First-principles data

Ru2TiP2 (No. 139) (at the lattice parameters of ScRu2P2) was studied in DFT (LDA), where its DOS within ~0.2 eV of E_F equals 0.556 states/eV per atom.

dimanganese boride (Mn2B) (No. 140) (+2% biaxial strain in (100), no Poisson relaxation) was studied in DFT-HSE06, where its DOS within ~0.2 eV of E_F equals 0.501 states/eV per atom, its strain energy per atom equals 17.04 meV per atom and its half-trace of the in-plane stress tensor (compression negative) equals 15.56 GPa.

Ir2SrO6 (No. 162) (+5.4% shear, axes [11-20] and [1-100]) was studied in BLYP, where its DOS within ~0.2 eV of E_F equals 0.873 states/eV per atom, its spin polarization around the Fermi energy equals 1.43 % and its maximum site-projected spin moment equals 0.141 μ_B.

Al2La2Te (No. 166) was studied in DFT-HSE06, where its DOS within ~0.2 eV of E_F equals 0.359 states/eV per atom, its G_VRH equals 42.49 GPa, its Hill Young's modulus E_H equals 103.5 GPa, its elastic stiffness c11 equals 129.1 GPa, its elastic stiffness c12 equals 30.10 GPa and its elastic stiffness c13 equals 38.53 GPa.

AgCoMg2 (No. 123) was studied in DFT-PBEsol, where its DOS within ~0.2 eV of E_F equals 0.709 states/eV per atom, its ⟨v_F⟩ equals 3.543 10⁵ m/s, its G_VRH equals 37.18 GPa, its Hill Young's modulus E_H equals 97.46 GPa, its elastic stiffness c11 equals 129.4 GPa and its elastic stiffness c12 equals 60.45 GPa.

MoV3 (No. 123) was studied in DFT-HSE06, where its DOS within ~0.2 eV of E_F equals 1.128 states/eV per atom, its ⟨v_F⟩ equals 4.816 10⁵ m/s, its elastic stiffness c11 equals 157.5 GPa, its elastic stiffness c12 equals 278.4 GPa, its elastic stiffness c13 equals 231.2 GPa and its elastic stiffness c33 equals 253.9 GPa.

Hf3S4Te2 (No. 12) (-1% biaxial strain parallel to (100)) was studied in mBEEF, where its DOS within ~0.2 eV of E_F equals 0.137 states/eV per atom.

Within DFT-r2SCAN, In2Au (No. 140) is found to have a DOS within ~0.2 eV of E_F of 0.345 states/eV per atom.

ε-dititanium nitride (under uniaxial strain of -1.5% in the [110] direction) was studied in BLYP, where its DOS within ~0.2 eV of E_F equals 0.504 states/eV per atom.

Re2NbZr (No. 123) (+3.38% shear, axes [100] and [001]) was studied in HSEsol, where its DOS within ~0.2 eV of E_F equals 0.471 states/eV per atom, its ⟨v_F⟩ equals 6.297 10⁵ m/s, its strain energy per atom equals 5.316 meV per atom and its shear stress equals 3.306 GPa.

Within DFT-r2SCAN, NiRuLa (No. 74) is found to have a DOS within ~0.2 eV of E_F of 0.727 states/eV per atom, a Drude plasma energy ħω_p averaged over directions of 3.757 eV and a direction-averaged ρλ of 13.03 10⁻¹⁶ Ω m².

Zn2Ge (No. 225) was studied in LDA+SOC, where its DOS within ~0.2 eV of E_F equals 0.220 states/eV per atom and its ⟨v_F⟩ equals 10.29 10⁵ m/s.

Mo2V3 (No. 166) (under uniaxial strain of -1.5% in the [0001] direction) was studied in WC, where its DOS within ~0.2 eV of E_F equals 0.915 states/eV per atom.

Within DFT-PBEsol, TiAu4 (I4/m) (+1.5% uniaxial strain along [100], other dimensions held) is found to have a DOS within ~0.2 eV of E_F of 0.676 states/eV per atom, a strain energy per atom of 2.489 meV per atom and a stress along the uniaxial loading direction (positive for tension) of 3.194 GPa.

Within r2SCAN+SOC, PtZr6Sb2 (No. 189) (+3.6% biaxial strain parallel to (11-20)) is found to have a DOS within ~0.2 eV of E_F of 0.716 states/eV per atom, a strain energy per atom of 33.60 meV per atom and a half-trace of the in-plane stress tensor (compression negative) of 6.428 GPa.

Within DFT (LDA), RhVNb2 (No. 123) is found to have a DOS within ~0.2 eV of E_F of 0.867 states/eV per atom and a ⟨v_F⟩ of 2.969 10⁵ m/s.

Within DFT-HSE06, Mo2GeSi3 (No. 25) (at the lattice parameters of Ti2GeSi3) is found to have a DOS within ~0.2 eV of E_F of 0.237 states/eV per atom.

Within optB88-vdW, NbN (Pm-3m) is found to have a DOS within ~0.2 eV of E_F of 0.849 states/eV per atom.

B19 MoRh (Pmma) (+1.2% uniaxial strain along [010]) was studied in WC, where its DOS within ~0.2 eV of E_F equals 0.779 states/eV per atom, its ⟨v_F⟩ equals 5.086 10⁵ m/s, its strain energy per atom equals 3.241 meV per atom and its stress along the uniaxial loading direction (positive for tension) equals 5.609 GPa.

Al4Co (No. 139) (+1.12% shear, axes [110] and [001]) was studied in DFT-r2SCAN, where its DOS within ~0.2 eV of E_F equals 0.386 states/eV per atom, its Drude plasma energy ħω_p averaged over directions equals 6.497 eV, its direction-averaged ρλ equals 9.877 10⁻¹⁶ Ω m², its strain energy per atom equals 0.342 meV per atom and its shear stress equals 0.701 GPa.

Within PBEsol+D3, AuAgS2 (No. 12) (uniaxial strain ∥ [100]: +2%, transverse dimensions constant) is found to have a DOS within ~0.2 eV of E_F of 0.125 states/eV per atom.

Within DFT-HSE06, NiTaHf2 (No. 123) is found to have a DOS within ~0.2 eV of E_F of 0.475 states/eV per atom and a ⟨v_F⟩ of 3.809 10⁵ m/s.

Within DFT-HSE06, Ir8Mn (No. 139) is found to have a DOS within ~0.2 eV of E_F of 0.546 states/eV per atom, a spin polarization around the Fermi energy of -4.49 % and a maximum site-projected spin moment of 3.958 μ_B.

Within HSE06+D3(BJ), 1T-NbSe2 (P-3m1) (+3.6% shear strain between [11-20] and [0001]) is found to have a DOS within ~0.2 eV of E_F of 0.418 states/eV per atom, a ⟨v_F⟩ of 6.451 10⁵ m/s, a strain energy per atom of 2.706 meV per atom and a shear stress of 1.169 GPa.